Computed values

Crystal	Symmetry	Case	Method	Remark	Result
Ga4NP3	P3m1, #156	(11-20) face, 3.7 Å slab	PBEsol	-	surface energy 0.4 J/m²
Bi2Ge3O9	P63/m	-	HISS	-	computed widest gap near the Fermi level 5.213 eV; computed gap between filled and empty levels 5.213 eV
BaPd2Al3	P6/mmm, #191	silver-on-palladium substitution, 1 in every 12 substituted	r2SCAN	-	lattice constant a 5.768 Å; lattice constant c 4.200 Å; mean distance from the doped site to its 6 nearest neighbours 2.744 Å; change in volume per atom 0.546 %
BaCa6	R-3, #148	(11-20) face, 8.2 Å slab	MS-PBEl	doubtful: it includes the strain energy of another functional's geometry	surface energy 0.5 J/m²
Ga4Al2P3Sb3	P3m1	In substituting for Ga (site 4 of 4), 1 in 12	MACE-MPA-0+D3(BJ) (machine-learned potential)	-	substitution energy 0.1 eV
W3Mo	I4/mmm, #139	-	HSE06	doubtful: it includes the strain energy of another functional's geometry	formation energy 0.0 eV per atom
LaZnAs2	P4/nmm, #129	(100) face, 8.1 Å slab	r2SCAN	-	surface energy 0.6 J/m²
ScAuIn	P63/mmc, #194	(10-10) face, 4.1 Å slab	r2SCAN+D3(BJ)-ATM	-	density of states within about 0.2 eV of the Fermi level 0.592 states/eV per atom
V5Al3	C2/m, #12	molybdenum-on-vanadium substitution (next to 4 Al and 8 V), 1 in every 20 substituted	r2SCAN	-	lattice constant a 5.208 Å; lattice constant b 5.208 Å; lattice constant c 8.645 Å; mean distance from the doped site to its 12 nearest neighbours 2.739 Å; change in volume per atom 0.487 %
Ba2Sr3Au2O8	Fmm2, #42	-	HSE06	-	computed band gap 3.0 eV
GeBi4Te7	P-3m1, #164	sulfur-on-tellurium substitution (site 2 of 4), 1 in every 21 substituted	HSE06	doubtful: it includes the strain energy of another functional's geometry	substitution energy 0.1 eV
HfZr3P4	Pm-3m, #221	antimony-on-phosphorus substitution (next to 2 Hf and 4 Zr), 1 in every 16 substituted	r2SCAN+SOC	-	density of states within about 0.4 eV of the Fermi level 0.437 states/eV per atom